First-principles data

GGA-PBEsol predicts that RbK4AuSb2 in R-3m has a calculated band gap of 0.9 eV.
SCAN0 predicts that tetragonal ordered Hf₀.₅Zr₀.₅O₂ in #115 has a calculated band gap of 7.1 eV.